Simulation summary

crystal; symmetry; case; functional; remark; result
near-interface H interstitial in the m-ZrO2(001)/a-SiO2 stack; -; distance to interface 1 = 6.3 Å, in a-SiO2, CN(O) = 1 at q = +1, CN(Si) = 1 at q = -1; r²SCAN; "one site in one model; a metastable level in HSE06; its depth differs with its charge; the same calculation in HSE06 missed its lab check"; thermodynamic transition level ε(0/-1) referenced to the valence band maximum of monoclinic ZrO2 2.54 eV
pristine TiN (100) facet; -; "surface Ti atom (bonded to 5 N, and to Cl of the adsorbate; 0.1 Å above the adsorbate-free surface's top heavy atom) beside reacted ClF3 (split into Cl (on Ti) and 3 × F (on Ti)), at a coverage of 0.86/nm²"; r2SCAN ΔSCF on r2SCAN+rVV10 geometries; "its lab check passed, but had no case like this; its calibration, in a metal, may not carry over; other products may be lower"; Ti 2p3/2 binding energy (referenced to the Fermi level, calibrated to one measured line) 455.41 eV
otherwise hydrogen-covered silicon (001)-(2×1) surface with SB steps in the nonrebonded configuration; -; reaction Br* + H* → HBr(g) (recombinative desorption) at two neighbouring atoms of a step's edge (Ge-Br and Ge-H), 4.73 nm² supercell; HSE06-D3(BJ)//r2SCAN+rVV10; "r2SCAN+rVV10 missed its lab check on barriers; a spin crossing wasn't calculated; a state with two lone dangling bonds may have a lower, spin-polarized form; its electronic state is in doubt; the saddle may be that of another motion"; overall energy barrier including desorption (largest rise from any state to a later one) 2.64 eV
Rh(111) (clean surface); -; "Cl atom (in Cl2Si; bonded to Si; one of 2 alike) of reacted Si2Cl6 (split into 2 × Cl2Si (on Rh) and 2 × Cl (on Rh)), at a coverage of 1.01/nm²"; RPBE ΔSCF on r2SCAN+rVV10 geometries; "not checked against measurements; other products may be lower"; Cl 2p3/2 CLS vs. Si-bonded Cl in gas-phase Si2Cl6 (WF of the adsorbate-free surface added) -2.46 eV
inward migration of atomic oxygen at the (0001) surface of ruthenium; -; most weakly bound O adatom at a coverage of 5.2 atoms/nm² (3 per cell), the rest remaining adsorbed, from its most stable surface site to its most stable subsurface site within 2.15 Å of the surface; rev-vdW-DF2; not checked against measurements; "zero-point-exclusive overall barrier height 3.90 eV; ΔZPE‡ -0.01 eV; frequency factor at 300 °C 5.6e+12 s⁻¹"
AlMe3 adsorbed on bare tetragonal SrTiO3(001), TiO2-ended; -; adsorbed without dissociation, 0.83/nm²; r2SCAN+rVV10; "the real surface's reconstruction is left out; at best metastable, as a reacted form is lower in r2SCAN+rVV10"; "net QTAIM charge of the adsorbate 0.23 e; adsorption-induced vacuum level shift 0.00 eV"
underdense amorphous InGaZnO4 of density 5.24 g/cm³; -; O atom (bonded to 2 In and 1 Ga at 1.87 to 2.13 Å), pristine, quenched model 2; HSE06 on r2SCAN geometries; "such values missed their lab check; a learned potential made the glass"; electric quadrupole coupling constant C_Q of the O-17 nucleus 5.59 MHz
α-quartz silicon dioxide; P3_221; nearest-neighbor Zr_Si–V_O pair, charge -1, spin 1/2, about C1 symmetry, nucleus: Zr with 3 O at 1.98 to 2.01 Å, part of the defect and with the most spin; PBEsol on HSE06 geometries; -; N↑ − N↓ in the atom's Voronoi cell 0.585 electrons
hydroxylated monoclinic HfO2(-111), with 2.3 terminal OH and 2.3 bridging OH per nm²; -; "band of the S-C stretch of CH2 bonded to C and S (mixed with the rock of CH3 bonded to C; skeletal bend at Hf bonded to six O and S; one mode per cell) at the reacting site after the step OH* + EtSH → SEt* + H2O, 1.3 nm² cell"; r2SCAN+rVV10; "not checked against measurements; the product may have lower forms"; out-of-plane IR intensity per cell 0.1 km/mol
pristine (001) facet of C54-type TiSi2; -; "C atom (bonded to H, 2 C and Ru; one of 4 alike) of intact adsorbed RuCp2, at a coverage of 0.64/nm²"; PBEsol ΔSCF on r2SCAN+rVV10 geometries; "its lab check passed, but had no case like this; the thin slab distorts; the surface is metastable, as it has a lower form; partly dissociated, with a bond stretched by over 18%"; C 1s binding energy (referenced to the Fermi level, calibrated to one measured line) 284.91 eV
NiCp(NO) adsorbed on Ni-terminated δ-Ni2Si(100) (axes b < a < c); -; -; rev-vdW-DF2; -; "zero-point energy change on adsorption (ΔZPE) -0.05 eV; net atoms-in-molecules (AIM) charge of the adsorbate -0.52 e; change in work function due to adsorption of one adsorbate per 1.05 nm² -0.38 eV; highest harmonic wavenumber of the adsorbate 3103 cm⁻¹"
(010) 180° domain wall in orthorhombic Pca21 Hf0.5Zr0.5O2; -; with the tetragonal pattern reversed and the polar layers in register, which is locally Pbca, cations ordered in planes that alternate along c, at -3% biaxial strain across the polar axis; HSE06 on r2SCAN+rVV10 geometries; not checked against measurements; "domain wall energy density -71.3 mJ/m²; barrier for the whole wall to move one step, with oxygen staying in its cation tetrahedron 376.5 mJ/m²"
gas-phase proton-transfer reaction SiH(CH3)3 + HCOOH → Si(CH3)3(OCHO) + H2; -; -; ωB97M-V//ωB97X-D3(BJ); this method missed its lab check on activation energies; enthalpy of the singlet transition state relative to the separated reactants at 298 K 112.4 kJ mol⁻¹
one O atom replacing one Al atom 2.9 Å under the Al-terminated (100) face of NiAl; -; structural relaxation displaces oxygen from the site; r2SCAN+rVV10 on rescaled rev-vdW-DF2 geometries; "the same calculation in rev-vdW-DF2 missed its lab check on pure metals; the clean slab may be magnetic; run without spin, though it may be magnetic; metastable, as a structure with a displaced host atom lies lower"; reaction energy for substituting O for Al, consuming H2O(g) and releasing H2(g) and Al(s) 2.67 eV
reaction P2* → 2 P* on Al-terminated γ-TiAl(110); -; -; harmonic transition-state theory on optB88-vdW//rev-vdW-DF2; the same calculation in rev-vdW-DF2 missed its lab check on barriers; "lg(k_fwd/s⁻¹) at 200 °C 8.1; lg(k_fwd/s⁻¹) at 300 °C 9.0; lg(k_fwd/s⁻¹) at 400 °C 9.6; log10 of the reverse rate constant in s⁻¹ at 300 °C, per site at unit coverages 9.5"
amorphous In-Ga-Zn-O (In:Ga:Zn = 1:1:4); -; "O atom (of a hydroxyl; neighbours In at 2.27 Å (which has 6 O), In at 2.32 Å (6 O), In at 2.44 Å (5 O); H at 1.004 Å; 1.0 Å from the defect) at interstitial H (charge -1; as a hydroxyl; nearest metals Ga at 2.5 Å, In at 2.5 Å, In at 2.6 Å, In at 2.7 Å and Zn at 2.8 Å)"; r2SCAN ΔSCF; "a learned potential made the glass; it may ionize in a larger cell; metals trap two of the electrons, and in HSE06 such forms are almost never as stable as charge +1; includes a lasting rearrangement of the glass; without the cell's charged background, about 0.2 eV higher per unit of positive charge"; O 1s BE shift vs. mean O BE of the defect-free film 0.50 eV
ferroelectric o-phase (Pca21) Hf0.5Zr0.5O2 (001) layer between two grounded W (110) contacts; -; 8 cation planes thick, ordered alloy, bcc W strained to fit the film, abrupt single-domain model, polarization counted from cubic fluorite, with 1/2 O removed for each outermost cation at its top interface, polarized toward the top interface, at the interface that the polarization points away from; r2SCAN+rVV10; not checked against measurements; "areal density of O(film)–W(electrode) contacts 18.9 per nm²; d_min(O_film–W_electrode) 2.07 Å; ⟨d⟩ of O(film)–W(electrode) contacts 2.18 Å; areal density of Zr(film)–W(electrode) contacts 13.9 per nm²; d_min(Zr_film–W_electrode) 2.93 Å; ⟨d⟩ of Zr(film)–W(electrode) contacts 3.39 Å"
layered hexagonal (held flat) AlN with La on 16.7% of the cation sites; -; clamped to the wurtzite phase's (0001) plane at +3% biaxial strain, one quasi-random Al40La8N48 cell; LDA; not checked against measurements; energy relative to the wurtzite film 273.9 meV per formula unit
O2 adsorbed on the clean Cu2O(111) surface; -; adsorbed without dissociation, 0.81/nm²; RPBE-D3//r2SCAN+rVV10; not checked against measurements; adsorption energy (negative if bound) -0.34 eV
gas-phase reaction Al(CH3)3 + Si(OCH3)(OSiH3)3 → Al(CH3O)(CH3)2 + Si(CH3)(OSiH3)3; -; "second reactant: a molecular model of a methoxy group; surface modeled: silica"; ωB97M-V//ωB97X-D3(BJ); not checked against measurements; "reaction enthalpy ΔHr (298 K) -35.1 kJ mol⁻¹; reaction Gibbs free energy (T = 100 °C, p = 1 bar) -30.5 kJ mol⁻¹; reaction Gibbs free energy (T = 200 °C, p = 1 bar) -30.3 kJ mol⁻¹; reaction Gibbs free energy (T = 300 °C, p = 1 bar) -30.2 kJ mol⁻¹; reaction Gibbs free energy (T = 400 °C, p = 1 bar) -30.3 kJ mol⁻¹"
electron-induced breakup of a free Zn(NCO) molecule into atomic zinc, the NCO⁺ cation and 2 outgoing electrons; -; -; r2SCAN-D4//ωB97X-D3(BJ); not checked against measurements; thermochemical onset at 0 K 13.77 eV
tetragonal P42/nmc phase of HfO2 with Sc on 6.25% of the cation sublattice, 1.56% of O sites vacant for charge compensation and a further 1.56% vacant without compensation; -; unstressed, disorder represented by a single Hf30Sc2O62 quasirandom cell; r2SCAN+rVV10; "this method missed its lab check; the tetragonal cell is distorted, and is tetragonal only on average"; energy above the polar orthorhombic phase (Pca2_1) 46.4 meV per formula unit
wurtzite zinc(II) oxide; P6_3mc; Mn_Zn, Δμi = 0 for all elements, relative to the elemental phases; r2SCAN with HSE06 band edges; not checked against measurements; "formation energy ΔEf with the Fermi level at the center of the bandgap -0.73 eV; thermodynamically stable charge state at EF = E_VBM + Eg/2 1 e"
Si4O5N2 on a Si(001) substrate; -; Si dangling bond (backed by three Si, a model of the Pb1 centre) with added OH near the interface, 1.1 Å on the silicon side of interface no. 2; HSE; "one site in one model; the site was built around H, so may be tight; a lower structure may be missing; not checked against measurements"; "BE relative to a free OH radical (positive = bound), charge state 0 initial and final 4.11 eV; binding energy (positive if bound) relative to a free OH radical (Fermi level at the VBM of Si) 3.98 eV; binding energy (positive if bound) relative to a free OH radical (Fermi level at mid-gap of Si) 4.11 eV; binding energy (positive if bound) relative to a free OH radical (Fermi level at the CBM of Si) 4.11 eV"
tetragonal barium titanium oxide; -; Mo_Ti; r²SCAN; the perfect host is probably unstable at 0 K; "Bader charge on Mo for defect charge state q = +2 2.83 e; Bader charge on Mo for defect charge state q = -1 2.08 e"
wurtzite BeO doped with 50% Zn on the cation sites; -; unstressed, disorder represented by a single Be24Zn24O48 quasirandom cell; r2SCAN+rVV10; not checked against measurements; "lattice parameter a 2.966 Å; c lattice parameter 4.757 Å"
HfO2:Ca (6.25 cat%) in the monoclinic P21/c phase with compensating V_O on 3.12% of sites; -; +2% biaxial strain relative to the polar phase's (001) plane, lowest-energy orientation for this phase, one Hf30Ca2O62 SQS cell; GGA-PBEsol; not checked against measurements; "minimum pseudocubic lattice parameter 5.122 Å; length of the middle pseudocubic axis 5.137 Å; longest edge of the pseudocubic cell 5.343 Å"
cubic cadmium(II) telluride; F-43m; aluminum on a cadmium site at a coherent twin boundary (CTB) on (111), ortho-twin, in the +1 charge state; PBEsol on r2SCAN geometries; not checked against measurements; "dopant segregation energy at the site closest to the fault plane, taken from the side of the polar fault with the lower dopant energy, negative values meaning segregation is favored 0.012 eV; dopant segregation energy at the most favorable site near the fault, taken from the side of the polar fault with the lower dopant energy, negative values meaning segregation is favored -0.005 eV"
InAs; P63mc; slip by 1/3[-12-10] on (10-10), between atomic planes 2.49 Å apart; r²SCAN; not checked against measurements; "unstable SFE with both in-plane and out-of-plane relaxation 781 mJ/m²; fraction of the full slip at which the generalized stacking fault energy peaks, also relaxed laterally 0.5"
neutral Cl atom interacting with a neutral Rb atom in vacuum; -; lowest potential curve found, separated-atom asymptote set to zero; scalar-relativistic LDA; not checked against measurements; "interatomic potential at 1.1 Å 83.55 eV; interatomic potential at 1.2 Å 55.47 eV; interatomic potential at 1.3 Å 37.66 eV; interatomic potential at 1.4 Å 26.36 eV; interatomic potential at 1.5 Å 18.27 eV; interatomic potential at 1.6 Å 11.88 eV"
Pt on Ti's site in amorphous Ti42C17N41; -; mean over sites; RPBE on r2SCAN geometries; "not checked against measurements; a learned potential made the glass; some hops differ from the host atom's; some hops don't start from their lowest state; sites were chosen for an easy hop of the host's atom"; "dopant–vacancy pair binding energy, adjacent Ti vacancy, positive if attractive -0.05 eV; difference in vacancy-mediated diffusion activation energy from Ti self-diffusion, taken as barrier difference less vacancy binding energy -0.45 eV"
one La interstitial in FSG (SiOF) with 7% F; -; EF halfway between the valence and conduction band edges; r2SCAN+rVV10 on r2SCAN geometries; "not checked against measurements; the glass is a bond-switching model"; energetically favoured charge state 1 e